{"compound": "low quartz (silicon dioxide)", "system": "Pd(Si) defect", "method": "DD-RSH-CAM", "highest stable charge [e]": 1, "lowest stable charge [e]": -4}
{"compound": "bare amorphous InGaZnO4 substrate", "system": "surface In atom (bonded to 4 O; 1.1 Å below the surface's top heavy atom)", "method": "r2SCAN on r2SCAN+rVV10 geometries", "remark": "one small patch, and a learned potential made the glass", "Bader charge of In (ground state) [e]": 1.81, "Bader charge of In (with the core hole, counting its charge) [e]": 2.25}